[HSE06 hybrid DFT] HfSi5N8 (I-4, #82), +1% biaxial strain in the (001) plane: calculated VBM–CBM gap = 4.8 eV
[N12] Co2B (I4/mcm, #140), spins alternating (001) planes: calculated VBM–CBM gap = 0.0 eV [lab value: Co2B (I4/mcm): band gap = 0 eV (a metal, no gap)]
[HSE06+D3] GeS2 (P42/nmc), at 4 GPa: calculated VBM–CBM gap = 2.5 eV [lab value: GeS2 (amorphous) at ambient pressure: optical gap = 3.15 eV]
[HSE06 hybrid DFT] NbMnNi2 (I4/mmm, #139), spins 120° spiral: calculated VBM–CBM gap = 0.0 eV
[r²SCANh] Nb3TeI7 (P3m1, #156), -0.8% uniaxial strain along [11-20]: calculated VBM–CBM gap = 1.2 eV
[r²SCAN+SOC] La2Zr2O7 pyrochlore, +2.4% biaxial strain in the (111) plane: calculated VBM–CBM gap = 4.5 eV
[r2SCAN meta-GGA] Ga4BP5 (I-4m2, #119): calculated VBM–CBM gap = 0.9 eV
[HISS] LiCuAg3Zn4 (Imm2), +1.5% biaxial strain in the (010) plane: calculated VBM–CBM gap = 0.0 eV